## Zr₄In₂BC in P3̄m1
GGA-PBEsol results
lowest zone-centre optic mode frequency (negative when imaginary): 57.35 cm^-1
phonon-induced electrical resistivity parallel to the basal plane at 300 K: 22.02 uOhm cm
phonon contribution to the c-axis resistivity at 300 K: 272.2 uOhm cm
electron-phonon coupling constant λ: 0.464
300 K electron mean free path: 5.541 nm

## Be₄S₃O in Amm2
HSE results
average distance between S and its 4 nearest neighbours: 2.078 Å

## CoGaGe in F4̄3m
r²SCAN results
stiffness matrix element C44: 47.73 GPa
Poisson's ratio ν_H in the Hill approximation: 0.360
polycrystalline P-wave velocity: 5.092 km/s
transverse acoustic velocity v_T in polycrystalline form: 2.382 km/s
Debye temperature derived from elastic moduli: 327.4 K

## SrO in P6₃/mmc, initial structure: wurtzite
HSE results
calculated band gap: 4.0 eV
observed: SrO (Fm-3m): band gap = 5.8 eV

## BaMgO2 in P4/mmm
LDA results
remark: doubtful: the cell and its end members may not have kept one structure
MgO–BaO mixing energy (Fm3̄m endmembers as reference): 659.6 meV per atom

## Mg₂Pb₃S₅ in R3̄m, uniaxial [11̄00] strain of +2%
HSE results
atomic volume: 23 Å³ per atom

## SrCuH3 in Cmc21
mBJ results
electron effective mass m*: 0.67 m_e

## Al₄O₄I₃Br in Cm
rVV10 results
hole effective mass (harmonic mean over directions): 0.414 m_e